MgGa2Te4 (P-42m) / r²SCAN+rVV10 / Mg RMS displacement per axis at 298 K 0.131 Å / Ga RMS displacement per axis at 298 K 0.124 Å / Te RMS displacement per axis at 298 K 0.122 Å
Bi2CuO4 (P4/ncc) / r2SCAN / Bi RMS displacement per axis at 298 K 0.089 Å / Cu RMS displacement per axis at 298 K 0.085 Å / O RMS displacement per axis at 298 K 0.098 Å